HSE06 predicts that the complex formed by titanium replacing hafnium and barium replacing hafnium in m-HfO2 (charge -1, spin 1/2, about C1 symmetry, nucleus: Hf with 7 O at 2.01 to 2.32 Å, 2.11 Å from the atom with the most spin) (remark: this charge is never the stable one; the isotropic part lacks core polarization) has a principal ¹⁷⁷Hf hyperfine value (smallest in size) of -12.9 MHz, a principal ¹⁷⁷Hf hyperfine value (middle in size) of -13.9 MHz and a principal ¹⁷⁷Hf hyperfine value (largest in size) of -15.0 MHz.